Computed values

| crystal | space group | functional | remark | electron effective mass [m_e] |
|---|---|---|---|---|
| tetragonal Rb2SCl4I2 | I4/mmm | r2SCAN+D4 | doubtful | 0.17 |
| BiSeO | I4/mmm | PBEsol | doubtful: the gap is so narrow that the bands may be inverted | 0.25 |